Calculated properties

At the transition-state theory on rev-vdW-DF2//r2SCAN+rVV10 level, the etch step (*O)3SiF + HF(g) → (*O)2SiF2 + *OH (HF breaking the Si-O back bond; once the site has reacted with 1 HF) on bare α-quartz SiO2(0001), closed by siloxane bridges (1.44 nm² cell) (remark: r2SCAN+rVV10 missed its lab check on barriers) shows a log10 of the forward rate per vacant site (s⁻¹) from the gas at a reactant partial pressure of 1 Torr and 25 °C of -10.9, a log10 of the forward rate per vacant site (s⁻¹) from the gas at a reactant partial pressure of 1 Torr and 250 °C of -5.2, a log10 of the forward rate per vacant site (s⁻¹) from the gas at a reactant partial pressure of 1 Torr and 600 °C of -2.1, a log10 of the forward rate constant (s⁻¹) at 25 °C, starting from the adsorbed reactant of -5.7, a log10 of the forward rate constant (s⁻¹) at 250 °C, starting from the adsorbed reactant of 1.7 and a log10 of the forward rate constant (s⁻¹) at 600 °C, starting from the adsorbed reactant of 5.6. According to transition-state theory on rev-vdW-DF2//r2SCAN+rVV10, the reaction Si3H8(g) + H* → Si2H5* + SiH4(g) (exchange with a surface group; the molecule's Si atom gives one of its own H atoms to the leaving group, and takes the surface's) at a surface Ge atom on H-passivated Ge(001)-(2×1) (2.56 nm² surface cell) (remark: not checked against measurements) has a log10 of the rate in s⁻¹ per unoccupied site for gas-phase reactant at 1 Torr crossing the barrier at 300 °C of -9.9, a log10 of the rate in s⁻¹ per unoccupied site for gas-phase reactant at 1 Torr crossing the barrier at 400 °C of -8.2, a log10 of the rate in s⁻¹ per unoccupied site for gas-phase reactant at 1 Torr crossing the barrier at 500 °C of -6.9, a base-10 logarithm of the rate constant (s⁻¹) at 300 °C, with the adsorbed state as the initial state of -1.2, a base-10 logarithm of the rate constant (s⁻¹) at 400 °C, with the adsorbed state as the initial state of 0.9 and a base-10 logarithm of the rate constant (s⁻¹) at 500 °C, with the adsorbed state as the initial state of 2.5.